Computed values

| crystal | symmetry | theory | remark | enthalpy of formation [eV/atom] |
|---|---|---|---|---|
| SrAu2B2 | Fddd | LDA | doubtful: it includes the strain energy of another functional's geometry | 0.07 |